First-principles data

Crystal, Symmetry, Case, Theory, Remark, Result
LiLa4CuO8, Cmmm, "neutral F interstitial, 28-atom cell", optB88-vdW, -, net spin moment of the cell 1 μB; largest spin moment on one atom 0.146 μB
barium disulfide (BaS2), C2/c, "neutral Ba monovacancy (V(Ba)), 24-atom cell", DFT-PBEsol, "doubtful: the moment doesn't fit the electron count, so bands are partly filled on this k-mesh", net spin moment of the cell 1.765 μB; largest spin moment on one atom 0.183 μB
ordered Al0.5In0.5CuO2, P-3m1, "neutral In monovacancy (V(In)), 32-atom cell", DFT-PBE, -, net spin moment of the cell 3 μB; largest spin moment on one atom 0.211 μB
chromium(VI) oxide (CrO3), Ama2, "neutral O monovacancy (V(O)) (site 3 of 3), 32-atom cell", r2SCAN+rVV10, -, net spin moment of the cell 2 μB
ordered Ge2.5Si0.5N4, Pm, "Ge-site Bi (Bi(Ge)) (site 1 of 5), 1 in 10", LAK, -, net spin moment of the cell 0.990 μB; largest spin moment on one atom 0.220 μB
ordered Mg0.6Zn0.4O, R-3m, "neutral Mg monovacancy (V(Mg)) (site 2 of 2), 40-atom cell", DFT-PBE, -, net spin moment of the cell 1.998 μB; largest spin moment on one atom 0.245 μB
ordered Mg0.5Zn0.5Te, R3m, "neutral Zn monovacancy (V(Zn)) (site 1 of 2), 32-atom cell", PBE+D3(BJ), "doubtful: the moment doesn't fit the electron count, so bands are partly filled on this k-mesh", net spin moment of the cell 1.468 μB; largest spin moment on one atom 0.195 μB
lead tetrafluorostannate (PbSnF4), C2221, "Sn-site Sb (Sb(Sn)), 1 in 4", DFT-r2SCAN, doubtful, net spin moment of the cell 1 μB
ordered Al0.25In0.75As, P-43m, "In-site Fe (Fe(In)), 1 in 12", DFT-PBEsol, "doubtful: the moment doesn't fit the electron count, so bands are partly filled on this k-mesh", net spin moment of the cell 4.279 μB; largest spin moment on one atom 3.090 μB
LiFeTiO4, C2, "neutral Ti-on-Fe antisite, 28-atom cell", DFT-PBE, -, net spin moment of the cell 4.045 μB; largest spin moment on one atom 3.692 μB
hafnia (HfO2), Pca21, "neutral Hf monovacancy (V(Hf)), 24-atom cell", DFT-r2SCAN, doubtful, net spin moment of the cell 4 μB; largest spin moment on one atom 0.860 μB
titania (TiO2), Pnma, "Ti-site Sc (Sc(Ti)), 1 in 8", DFT-PBEsol, -, net spin moment of the cell 1 μB; largest spin moment on one atom 0.104 μB
cubic calcium fluoride, -, "neutral F monovacancy (V(F)), 24-atom cell", optB88-vdW, -, net spin moment of the cell 1 μB; largest spin moment on one atom 0.147 μB
BN, P-6m2, "neutral N vacancy (site 1 of 2), 36-atom cell", rev-vdW-DF2, -, net spin moment of the cell 0.968 μB; largest spin moment on one atom 0.090 μB
Al2As3Ga, P3m1, "neutral As monovacancy (V(As)) (next to 4 Al), 24-atom cell", rSCAN, "doubtful: the moment doesn't fit the electron count, so bands are partly filled on this k-mesh", net spin moment of the cell 0.779 μB; largest spin moment on one atom 0.056 μB
Mg2CdZnO4, Pm, "neutral Mg vacancy (site 2 of 2), under +0.8% of biaxial strain in the (001) plane (on the ordered crystal's own axes), 32-atom cell", SCAN, -, net spin moment of the cell 2 μB; largest spin moment on one atom 0.377 μB